Computed values

HSE06-D3(BJ)//r2SCAN+rVV10 predicts that the reaction Hf* + 4 F* + 2 Zn(C2H5)2(g) → Hf vacancy + HfF2(C2H5)2(g) + 2 ZnF(C2H5)(g) at a top Hf atom (originally bonded to 5 F and 1 O) on a-HfO2 with 6.7 F/nm² (1.19 nm² surface cell) (remark: r2SCAN+rVV10 missed its lab check on which materials etch; one patch of a glass that a learned potential made; the surface is metastable, as it has a lower form) has an energy of the overall reaction per atom removed of 6.17 eV.
HSE06-D3(BJ)//r2SCAN+rVV10 gives the etch reaction ZrF4(s) + NH3(g) → ZrF3(NH2)(g) + HF(g) of bulk ZrF4 crystal (C2/c) (remark: only r2SCAN+rVV10 has a lab check's verdict) an energy of the overall reaction per atom removed of 3.46 eV.
rev-vdW-DF2//r2SCAN+rVV10 gives the reaction Hf* + 4 F* + 2 SiCl4(g) → Hf vacancy + HfF2Cl2(g) + 2 SiFCl3(g) at a top Hf atom (originally bonded to 6 F) on glassy HfF4 (1.39 nm² surface cell) (remark: r2SCAN+rVV10 missed its lab check on which materials etch; one site of one small amorphous model) an energy of the overall reaction per atom removed of 1.69 eV.
r2SCAN+rVV10 predicts that the reaction Al* + 3 F* + pyridine(g) → Al vacancy + AlF3(py)(g) (py = pyridine) at a top Al atom (originally bonded to 2 O and 2 F) on a-Al2O3 with 7.2 F/nm² (1.11 nm² surface cell) (remark: not checked against measurements; one patch of a glass that a learned potential made; the surface is metastable, as it has a lower form) has an energy of the overall reaction per atom removed of 1.32 eV.
RPBE//r2SCAN+rVV10 gives the reaction Al* + 3 F* + 3 Sn(acac)2(g) → Al(acac)3(g) + 3 SnF(acac)(g) at the added Al atom (originally bonded to 5 F) on α-AlF3(01-12) with one added AlF3 unit (1.92 nm² cell) (remark: r2SCAN+rVV10 missed its lab check on which materials etch) an energy of the overall reaction per atom removed of -0.09 eV.
RPBE//r2SCAN+rVV10 predicts that the reaction Zn* + 2 F* + HI(g) → Zn vacancy + ZnFI(g) + HF(g) at a top Zn atom (originally bonded to 4 F and 1 O) on fluorinated w-ZnO(10-10) (11.9 F/nm²) (1.34 nm² surface cell) (remark: r2SCAN+rVV10 missed its lab check on which materials etch; the surface is metastable, as it has a lower form) has an energy of the overall reaction per atom removed of 0.51 eV.
RPBE//r2SCAN+rVV10 gives the reaction Ga* + 3 F* + PMe3(g) → Ga vacancy + GaF3(PMe3)(g) at a top Ga atom (originally bonded to 3 F and 2 O) on fluorinated β-Ga2O3(010), with 11.6 F per nm² (1.37 nm² cell) (remark: not checked against measurements; the surface is metastable, as it has a lower form) an energy of the overall reaction per atom removed of 0.82 eV.
HSE06-D3(BJ)//r2SCAN+rVV10 gives the etch reaction CoCl2(s) + H(Me2amd)(g) → CoCl(Me2amd)(g) + HCl(g) (Me2amd = N,N'-dimethylacetamidinate) of bulk CoCl2 crystal (R-3m) (remark: only r2SCAN+rVV10 has a lab check's verdict) an energy of the overall reaction per atom removed of 2.47 eV.